When Cu diffusion along the coincidence interface of Ru(0001) with Al-terminated α-Al2O3(0001) (3:1 coincidence cell, rotation angle 30°, Al2O3 strained by -1.6% and -1.6%) is calculated with r²SCAN (remark: this method missed its lab check; an idealized interface; the cell's two interfaces act on each other across the thin layer), the excess energy of Cu on a substitutional site over the most favorable Cu configuration there is 0.00 eV, the energy difference between the substitutional Cu–vacancy pair on Ru sites and the most stable state of Cu there is 1.25 eV and the energy of interstitial or interstitialcy Cu above the most favourable Cu configuration there is 2.65 eV.

We ran RPBE on Cu diffusion in bulk Ru (remark: the same calculation in r2SCAN missed its lab check) and found that its excess energy of Cu on a substitutional site over the most favorable Cu configuration there is 0.00 eV and its energy difference between the substitutional Cu–vacancy pair on Ru sites and the most stable state of Cu there is 2.45 eV.